crystal, space group, case, theory, remark, magnetic moment per atom [μB per atom], measured
Li2UBr6(110) surface, No. 12, 11.4 Å film, TASK, -, 0.22, -
LaCo2P2, No. 129, -, DFT (r2SCAN), -, 0.17, "LaCo2P2 (tetragonal, I4/mmm): saturation moment per atom = 0.156 μB (magnetic measurement)"
MgVN2(11-20) surface, No. 166, 8.7 Å film, DFT-PBEsol, -, 0.01, -
Mn2Ga2Si, -, "(0001)-oriented film, about 10 Å thick (on the ordered crystal's own axes)", SOGGA, -, 0.78, -
WFePt2, I4/mmm, -, hybrid DFT (HSE06), -, 0.51, -
Hf5Co4Zn, No. 123, -, hybrid DFT (HSE06), -, 0.40, -
NbCrS5, No. 11, "2D form, 2 layers", DFT (r2SCAN), -, 0.37, -
Ca3EuP2Br2, Pm, -, DFT-PBEsol, -, 0.87, -
MgHoSn, No. 139, -, DFT (r2SCAN), -, 1.32, -
FrMnBr3(10-10) surface, No. 194, 6.6 Å film, r2SCAN+rVV10, not the ground state, 1.00, -
YZrCo2, No. 123, -, hybrid DFT (HSE06), -, 0.37, -
NpCl3, P63/m, -, hybrid DFT (HSE06), -, 1.00, -
MoCo2Al(110) surface, No. 225, 8.2 Å film, hybrid DFT (HSE06), -, 0.73, -
PuI3, Cmcm, "sheet, 1 layer", r2SCAN+D3(BJ), -, 1.25, -
B2 TmCd, -, -, DFT (r2SCAN), -, 0.77, -
Ni5Cu(101) surface, No. 123, 7.2 Å film, DFT-PBEsol, -, 0.52, -